First-principles data

| formula | system | functional | remark | binding energy referenced to interstitial hydrogen 7.1 Å inside the silicon (positive when bound, Fermi level at the silicon valence band edge) [eV] | binding energy with respect to the hydrogen interstitial 7.1 Å deep in the silicon (positive when bound) for a Fermi level in the middle of the silicon band gap [eV] | binding energy relative to interstitial H at a depth of 7.1 Å in the Si (positive if bound) with the Fermi level at the Si conduction band minimum [eV] |
|---|---|---|---|---|---|---|
| Si dangling bond with two Si back bonds and one O back bond near the Si(001)/SiO2 interface after H addition | 1.3 Å from interface 1 on the Si side | HSE06 | one site in one model; a lower structure may be missing; this method missed its lab check | 1.94 | 2.79 | 2.69 |